First-principles data

1. orthorhombic Mg2ZnO3 (No. 36), V_Mg: r2SCAN with HSE06 band edges emission width at 300 K (electron capture at charge -1) 0.57 eV